Calculated properties

We ran r2SCAN with spin–orbit coupling on holes in ZnSnSbP [Cc] (remark: The undoped crystal's own electrons and holes change the coefficient by 10 μV/K or more up to 10¹⁸ per cm³ at 600 K and up to 10¹⁹ at 900 K, and the second set's often at heavier doping and lower temperature too. Those values hang on the gap, and on giving electrons and holes the same relaxation time. r2SCAN usually makes a gap too narrow. HSE06 gives these bands a gap of 0.91 eV) and found that its (PF/τ)_max (300 K) is 5.7 ×10¹⁰ W/(m K² s), its (PF/τ)_max (600 K) is 22 ×10¹⁰ W/(m K² s) and its (PF/τ)_max (900 K) is 45 ×10¹⁰ W/(m K² s).

When electrons in KAs4O6(N3) [P6/mmm] is calculated with r2SCAN with spin–orbit coupling, the peak thermoelectric power factor per relaxation time at 300 K for a thermopower magnitude of 100 μV/K or more is 3.3 ×10¹⁰ W/(m K² s) and the peak thermoelectric power factor per relaxation time at 600 K for a thermopower magnitude of 100 μV/K or more is 9.4 ×10¹⁰ W/(m K² s).

When free holes in La$_2$NCl$_3$ [Ibam, no. 72] is calculated with HSE06 with spin–orbit coupling, the (PF/τ)_max (300 K) is 10 ×10¹⁰ W/(m K² s), the (PF/τ)_max (600 K) is 18 ×10¹⁰ W/(m K² s) and the (PF/τ)_max (900 K) is 20 ×10¹⁰ W/(m K² s).

We ran r2SCAN with spin–orbit coupling on holes in AgCuHgSiSe4 [I-4] (remark: The undoped crystal's own electrons and holes change the coefficient by 10 μV/K or more up to 10¹⁸ per cm³ at 300 K, up to 10¹⁹ at 600 K and up to 10²⁰ at 900 K, and the second set's often at heavier doping and lower temperature too. Those values, of which some even have their sign reversed, hang on the gap, and on giving electrons and holes the same relaxation time. r2SCAN usually makes a gap too narrow. HSE06 gives these bands a gap of 0.80 eV) and found that its (PF/τ)_max (300 K) is 24 ×10¹⁰ W/(m K² s), its (PF/τ)_max (600 K) is 55 ×10¹⁰ W/(m K² s) and its (PF/τ)_max (900 K) is 71 ×10¹⁰ W/(m K² s).